Computed values

r²SCAN+rVV10 predicts that Bi2FeLa6 (P-62m) has a distance between the nearest lanthanum and iron atoms of 2.98 Å and a distance between the nearest lanthanum and bismuth atoms of 3.40 Å.
r²SCAN predicts that AuZr3S (Cmcm) has a distance between the nearest zirconium and sulfur atoms of 2.48 Å and a distance between the nearest zirconium and gold atoms of 2.84 Å.
r²SCAN predicts that Rb2SiO3 (P21/c) has a distance between the nearest silicon and oxygen atoms of 1.60 Å and a distance between the nearest rubidium and oxygen atoms of 2.73 Å.
r²SCAN+U+rVV10 predicts that BaMnO2At (Cmcm) has a distance between the nearest manganese and oxygen atoms of 1.90 Å, a distance between the nearest barium and oxygen atoms of 2.70 Å and a distance between the nearest manganese and astatine atoms of 3.42 Å.
r²SCAN+U gives MnO2 (Fd-3m) a distance between the nearest manganese and oxygen atoms of 1.91 Å.
r²SCAN+rVV10 gives C13H6O4S5 (Cm) a distance between the nearest carbon and hydrogen atoms of 1.08 Å, a distance between the nearest carbon and oxygen atoms of 1.22 Å, a shortest C–C bond length of 1.37 Å and a distance between the nearest carbon and sulfur atoms of 1.65 Å.
r²SCAN gives CuFe4Zr (F-43m) a shortest Fe–Fe bond length of 2.42 Å, a distance between the nearest zirconium and iron atoms of 2.85 Å and a distance between the nearest iron and copper atoms of 2.86 Å.
r²SCAN gives Co3MgSc4 (P4/mmm) a distance between the nearest scandium and cobalt atoms of 2.67 Å and a shortest Mg–Mg bond length of 3.16 Å.
r²SCAN gives Ag2PdSr8 (C2/m) a distance between the nearest strontium and palladium atoms of 2.99 Å and a distance between the nearest strontium and silver atoms of 3.22 Å.
r²SCAN predicts that Fe3Ba3N5 (P-1) has a distance between the nearest iron and nitrogen atoms of 1.82 Å and a distance between the nearest barium and nitrogen atoms of 2.69 Å.
r²SCAN predicts that Au6ZrY2 (C2/m) has a shortest Au–Au bond length of 2.92 Å, a distance between the nearest yttrium and gold atoms of 2.95 Å and a distance between the nearest zirconium and gold atoms of 2.95 Å.
r²SCAN predicts that Ag14PtPd (Amm2) has a distance between the nearest palladium and silver atoms of 2.85 Å, a distance between the nearest platinum and silver atoms of 2.85 Å and a shortest Ag–Ag bond length of 2.86 Å.
r²SCAN gives CePdPb (P-62m) a distance between the nearest palladium and lead atoms of 2.89 Å and a distance between the nearest cerium and palladium atoms of 3.15 Å.
r²SCAN+rVV10 gives Na2CeAcSe4 (P2/m) a distance between the nearest cerium and selenium atoms of 2.99 Å, a distance between the nearest sodium and selenium atoms of 3.04 Å and a distance between the nearest actinium and selenium atoms of 3.08 Å.
r²SCAN+rVV10 gives KAlS4 (P-1) a shortest S–S bond length of 2.06 Å, a distance between the nearest aluminum and sulfur atoms of 2.24 Å and a distance between the nearest potassium and sulfur atoms of 3.18 Å.
r²SCAN predicts that AuCuPdTi (I-4m2) has a distance between the nearest copper and gold atoms of 2.68 Å and a distance between the nearest titanium and palladium atoms of 2.68 Å.
r²SCAN gives CuPt2Ba3 (Pnma) a distance between the nearest platinum and copper atoms of 2.60 Å, a distance between the nearest barium and platinum atoms of 3.17 Å and a distance between the nearest barium and copper atoms of 3.23 Å.
r²SCAN+U+rVV10 predicts that MoF5 (Pbcm) has a distance between the nearest molybdenum and fluorine atoms of 1.81 Å.
r²SCAN gives CaSrB2O5 (Pbca) a distance between the nearest boron and oxygen atoms of 1.36 Å, a distance between the nearest calcium and oxygen atoms of 2.30 Å and a distance between the nearest strontium and oxygen atoms of 2.53 Å.
r²SCAN gives Ga3RuMg2 (P63/mmc) a distance between the nearest ruthenium and gallium atoms of 2.58 Å and a distance between the nearest magnesium and gallium atoms of 2.91 Å.
r²SCAN predicts that Ga2Ru4MgSc (P4/mmm) has a distance between the nearest magnesium and ruthenium atoms of 2.63 Å, a distance between the nearest ruthenium and gallium atoms of 2.63 Å and a distance between the nearest scandium and ruthenium atoms of 2.69 Å.
r²SCAN+U gives SrUCl6 (R-3) a distance between the nearest uranium and chlorine atoms of 2.64 Å and a distance between the nearest strontium and chlorine atoms of 2.91 Å.
r²SCAN predicts that ZnBa2H6 (Fm-3m) has a distance between the nearest zinc and hydrogen atoms of 1.82 Å and a distance between the nearest barium and hydrogen atoms of 2.81 Å.
r²SCAN+rVV10 gives Pt2IrLa6Br3 (C2/m) a distance between the nearest lanthanum and iridium atoms of 2.82 Å, a distance between the nearest lanthanum and platinum atoms of 2.89 Å and a distance between the nearest lanthanum and bromine atoms of 3.35 Å.